r2SCAN shifted to the HSE06 gap gives K3Sc2NpS6 (space group C2/m) a refractive index at long wavelengths of 2.28, an electronic permittivity of 5.19, a refractive index at 589 nm of 2.65, a birefringence at long wavelengths of 0.294, a birefringence at 589 nm of 0.770 and an onset of direct absorption at 1 per μm of 1.88 eV.
DFT (r2SCAN) predicts that RhPtSn4 (space group P4/mmm) has an interband ε2 (3 eV) of 13 and an interband ε2 (5 eV) of 9.6.
DFT (r2SCAN) predicts that RuPtIn2 (space group P4/mmm) has a sizes of spin moments (with spin-orbit coupling, Ru) of 0.22 μB and a net spin moment (with spin-orbit coupling) of 0.19 μB per formula unit.
r2SCAN+U predicts that NiAl2O4 (space group Cm) has a gap slope with pressure of -2.7 meV/GPa, a calculated gap slope with log volume of 0.60 eV, a calculated least direct gap slope with log volume of 0.64 eV, a log moment slope with log volume of 0.03 and a hydrostatic bulk modulus of 221 GPa.